With PBEsol, we obtain for Mo3Ru2Ni(11-20) surface (space group P-6m2, no. 187) (film 4.1 angstroms in thickness) a surface energy of 2.90 J/m2.
With PBEsol, we obtain for Ga4AlN2As3(11-20) surface (space group R3m, no. 160) (film 7.3 angstroms in thickness) a surface energy of 0.20 J/m2.
Calculations on the (10-10) surface of TiNi3Zn2 (space group P-3m1) (7.1 Å film) with LDA (remark: doubtful: it includes the strain energy of another functional's geometry) yield a surface energy of 2.33 J/m2.
Calculations on the (100) surface of Y4N3 (space group I4/mmm) (7.3 Å film) with HSE06 (remark: doubtful: it includes the strain energy of another functional's geometry) yield a surface energy of 1.03 J/m2.
With HSE06, we obtain for VMoP2(10-10) surface (space group P-3m1, no. 164) (film 10.9 angstroms in thickness) (remark: doubtful: it includes the strain energy of another functional's geometry) a surface energy of 1.89 J/m2.
Calculations on the (010) surface of TiNi2CuAl2 (space group Amm2) (6.3 Å film) with r2SCAN yield a surface energy of 1.63 J/m2.
Calculations on SrGeF6(110) surface (space group Fm-3m, no. 225) (film 8.9 angstroms in thickness) with HSE06 yield a surface energy of 0.57 J/m2.
With vdW-DF3-opt2, we obtain for CaP4(010) surface (space group P21/c, no. 14) (film 10.3 angstroms in thickness) (remark: doubtful: it includes the strain energy of another functional's geometry) a surface energy of 0.92 J/m2.
With r2SCAN, we obtain for Sc8C2O(110) surface (space group C2/m, no. 12) (film 11.2 angstroms in thickness) a surface energy of 1.46 J/m2.
Calculations on the (101) surface of Ba2Zn (space group I4/mcm) (13.7 Å film) with optPBE-vdW (remark: doubtful: it includes the strain energy of another functional's geometry) yield a surface energy of 0.43 J/m2.
With optB88-vdW, we obtain for CaRhGa3(100) surface (space group I4mm, no. 107) (film 10.5 angstroms in thickness) (remark: doubtful: it includes the strain energy of another functional's geometry) a surface energy of 1.03 J/m2.
Calculations on Be2Zn3Se5(11-20) surface (space group R3m, no. 160) (film 7.7 angstroms in thickness) with HSE06 yield a surface energy of 0.32 J/m2.
With HSE06, we obtain for the (110) surface of CaPtP (space group Pmc21) (3.8 Å film) (remark: doubtful: it includes the strain energy of another functional's geometry) a surface energy of 1.06 J/m2.
With PBEsol, we obtain for Mg5Ni(110) surface (space group P4/mmm, no. 123) (film 8.8 angstroms in thickness) a surface energy of 0.93 J/m2.
With PBEsol, we obtain for NaLuPo2(11-20) surface (space group R-3m, no. 166) (film 6.6 angstroms in thickness) a surface energy of 0.60 J/m2.
Calculations on the (11-20) surface of KLiRhF6 (space group P312) (10.5 Å film) with r2SCAN yield a surface energy of 0.85 J/m2.
Calculations on the (101) surface of BaSr4Zn (space group P4/mmm) (11.6 Å film) with PET-OMAD-S (machine-learned potential) yield a surface energy of 0.36 J/m2.
With HSE06, we obtain for Ba3Ge4(010) surface (space group Immm, no. 71) (film 10.0 angstroms in thickness) (remark: doubtful: it includes the strain energy of another functional's geometry) a surface energy of 0.74 J/m2.
With HSE06, we obtain for SrSc4Ni5(110) surface (space group P4/mmm, no. 123) (film 6.8 angstroms in thickness) (remark: doubtful: it includes the strain energy of another functional's geometry) a surface energy of 1.10 J/m2.
Calculations on PdAuCu3(001) surface (space group C2/c, no. 15) (film 4.3 angstroms in thickness) with PBEsol yield a surface energy of 1.48 J/m2.
With r2SCAN+D3(BJ)-ATM, we obtain for NaLiCuF6(11-20) surface (space group P312, no. 149) (film 5.0 angstroms in thickness) (remark: doubtful: it includes the strain energy of another functional's geometry) a surface energy of 0.51 J/m2.
With r2SCAN, we obtain for the (010) surface of wolframite-type ScNbO4 (space group P2/c) (17.0 Å film) (remark: doubtful: the cells may differ in a second way, such as a distortion that only some of them made, so their differences needn't come from the stated change) a surface energy of 0.96 J/m2.
With r2SCAN, we obtain for the (010) surface of Sr6SeTe5 (space group C2/m) (20.8 Å film) a surface energy of 0.63 J/m2.
With r2SCAN, we obtain for V3Cu(010) surface (space group Cmmm, no. 65) (film 9.7 angstroms in thickness) a surface energy of 2.47 J/m2.